First-principles data

## titanium at the coincidence-lattice interface of rhodium (111) with the (0001) face of β-phase Si$_{3}$N$_{4}$, 1 solute per 1.56 nm², 25:3 surface unit cell match, twist angle 30°, Si$_{3}$N$_{4}$ strain 2% and 2%
r²SCAN results
remark: not checked against measurements; an idealized interface, with no sites tried inside the Si3N4; the host has moments that may be an artifact; includes a transfer of charge that parted faces wouldn't have
free-surface segregation energy from a substitutional site in bulk Rh (negative if bound) (solute on the Si3N4 fracture surface): 1.39 eV

## nickel at the coincidence-lattice interface of rhodium (111) with the titanium-terminated (111) face of TiN, 1 solute per 1.00 nm², 16:13 surface unit cell match, twist angle 13.9°, TiN strain -0.4% and -0.4%
r²SCAN results
remark: not checked against measurements; an idealized interface, with no sites tried inside the TiN; the conductor would break within itself first
free-surface segregation energy from a substitutional site in bulk Rh (negative if bound) (solute on the TiN fracture surface): 0.07 eV

## F at the Σ5 (210)[001] symmetric tilt grain boundary in fcc Rh, one solute atom per 0.81 nm²
r²SCAN results
remark: not checked against measurements; the host has moments that may be an artifact
free-surface segregation energy from a substitutional site in bulk Rh (negative if bound) (solute left where the cleavage finds it): -4.16 eV

## aluminum at the coincidence-lattice interface of rhodium (111) with the oxygen-terminated (0001) face of α-quartz SiO$_{2}$, 1 solute per 0.81 nm², 13:4 surface unit cell match, twist angle 13.9°, SiO$_{2}$ strain -1.5% and -1.5%
r²SCAN results
remark: not checked against measurements; an idealized interface, with no sites tried inside the SiO2; a lower, rearranged form isn't counted; the host has moments that may be an artifact; the fracture surfaces are metastable; the bare oxygen-rich face may have a lower form
free-surface segregation energy from a substitutional site in bulk Rh (negative if bound) (solute on the Rh fracture surface): -0.32 eV